Q: What does CCSD(T)//ωB97X-D3(BJ) give for gas-phase negative ion formation via e⁻ + Ti(O)H → TiO + H⁻ (remark: not checked against measurements; some of this molecule's thresholds have a large triples correction)?
A: The thermodynamic threshold (T = 0 K) is 1.82 eV.

Task: estimate the PBE0-D3(BJ)//ωB97X-D3(BJ) result for gas-phase negative ion formation via e⁻ + TeOCl → TeCl + O⁻ (remark: not checked against measurements).
Answer: thermodynamic threshold (T = 0 K) 2.20 eV

Task: estimate the ωB97M-V//ωB97X-D3(BJ) result for electron-impact ion-pair formation from gas-phase SOF₄ giving SF₄⁺ and O⁻ (remark: not checked against measurements).
Answer: thermodynamic threshold (T = 0 K) 13.86 eV

Q: What does r²SCAN-D4//ωB97X-D3(BJ) give for the gas-phase ion-pair formation e⁻ + MoO2Cl2(py) → MoO2Cl(py)⁺ + Cl⁻ + e⁻ (py: pyridine) (remark: not checked against measurements)?
A: The thermodynamic threshold (T = 0 K) is 6.66 eV.

Q: What does PBE0-D3(BJ)//ωB97X-D3(BJ) give for the gas-phase electron-impact dissociative ionization e + CF₃CH₂I → CH₂ICF₂⁺ + F + 2e (parent molecule: 1,1,1-trifluoro-2-iodoethane)?
A: The thermodynamic threshold (T = 0 K) is 12.77 eV.

Task: estimate the B2GP-PLYP-D3(BJ)//ωB97X-D3(BJ) result for the gas-phase dissociative ionization e⁻ + GeCl(OEt) → GeCl + OEt⁺ (rearranged) + 2 e⁻ (remark: not checked against measurements).
Answer: thermodynamic threshold (T = 0 K) 10.28 eV

Q: What does CCSD(T)//ωB97X-D3(BJ) give for the reaction CF₂CFCF₂(g) + e⁻ → C₂F₃⁺(g) + CF₂(g) + 2e⁻ (parent molecule: pentafluoroallyl radical) (remark: not checked against measurements; a ground state's spin is unsure)?
A: The thermodynamic threshold (T = 0 K) is 13.26 eV.

Task: estimate the CCSD(T)//ωB97X-D3(BJ) result for the gas-phase ion-pair formation e⁻ + W(OH) → W⁺ + OH⁻ + e⁻ (remark: not checked against measurements; a ground state's spin is unsure).
Answer: thermodynamic threshold (T = 0 K) 10.34 eV

Task: estimate the PBE0-D3(BJ)//ωB97X-D3(BJ) result for electron-impact ion-pair formation from gas-phase AlFI₂ giving AlFI⁺ and I⁻ (remark: not checked against measurements).
Answer: thermodynamic threshold (T = 0 K) 8.24 eV

Q: What does B2GP-PLYP-D3(BJ)//ωB97X-D3(BJ) give for the gas-phase dissociative electron attachment e⁻ + Mo(MeCp)2 → Mo(MeCp) + MeCp⁻ (remark: not checked against measurements)?
A: The thermodynamic threshold (T = 0 K) is 4.12 eV.

Task: estimate the B2GP-PLYP-D3(BJ)//ωB97X-D3(BJ) result for the gas-phase dissociative electron attachment e⁻ + MoCp2(NH2)2 → MoCp2(NH2)⁻ + NH2 (remark: not checked against measurements).
Answer: thermodynamic threshold (T = 0 K) 1.44 eV

Task: estimate the ωB97M-V//ωB97X-D3(BJ) result for electron-impact ion-pair formation from gas-phase NbO₂Cl giving NbO₂⁺ and Cl⁻ (remark: not checked against measurements).
Answer: thermodynamic threshold (T = 0 K) 8.95 eV